Formula; Case; Theory; Remark; E_B(Ta 4f7/2) (E_F = 0, calibrated to one experimental line) [eV]; Ta 4f7/2 binding energy shift relative to the substrate peak [eV]
bare Ta(110); "surface Ta atom (bonded to 10 Ta, and to O of the adsorbate; level with the adsorbate-free surface's top heavy atom; one of 2 alike) beside intact adsorbed acetic acid, coverage 0.81 per nm²"; RPBE ΔSCF on r²SCAN+rVV10 geometries; at best metastable, as a reacted form is lower; 22.20; 0.64